Computed values

r²SCAN+rVV10//rev-vdW-DF2 run on adlayer of Me-amd on Ni/Si-terminated NiSi(010) (axes b < a < c), 1.73 nm² cell, Me-amd: N,N'-dimethylacetamidinate (remark: not checked against measurements; a forced packing, past saturation) finished: average formation energy per adsorbate at a coverage of 4.0 nm⁻², relative to gas-phase CH4, NH3 and H2 = 3.64 eV